2H-aluminum nitride, +1.2% shear deformation between [0001] and [1-100] by PBE => calculated minimum direct band gap 4.048 eV; vs expt.: unstrained AlN (wurtzite, P63mc): band gap 5.9 eV (300 K)
SnGeO4 (Cmmm), uniaxial strain ε = -1.5% along [001] by WC => calculated minimum direct band gap 1.070 eV
MoWB4 (R-3m), -0.75% equibiaxial strain in (10-10) by PBEsol => calculated band gap 0.00 eV
InTaO2 (P-6m2) by PBEsol => cell volume per atom 13.7 A^3/atom
FePSe3 (R-3), -1.2% biaxial strain in the (0001) plane by PBE+D3(BJ) (remark: doubtful) => average DOS within approximately ±0.2 eV of the Fermi level 0.458 states/eV per atom, strain energy 2.040 meV per atom, direction-averaged in-plane stress σ_ip (positive for tension) -1.807 GPa
TaMo (Cmmm) by MACE-MPA-0 (machine-learned potential) => cell volume per atom 16.8 A^3/atom
GaIn2 (Cmmm) by LDA => E_f 0.05 eV atom⁻¹
GeSi4C5 (I-4) by GFN1-xTB (tight binding) => directionally averaged hole effective mass (harmonic mean) 0.701 m0, polycrystalline shear modulus in the Voigt-Reuss-Hill approximation 132.0 GPa, VRH-averaged elastic modulus E 323.5 GPa, elastic stiffness constant C11 346.6 GPa, elastic stiffness constant C12 107.0 GPa